Computed values

- sodium-doped Cu₂O with a dopant concentration of 10^18.3 cm⁻³, annealed at 775 °C after growth at 1000 °C, an anion share of 1 and a hydrogen partial pressure of 10^−2 bar: VASP (PBEsol with hybrid band edges) (remark: hydrogen from H2 or its compound with the anion, whichever gives it the lower chemical potential) log10 of the compensating charge per cm³ 19.6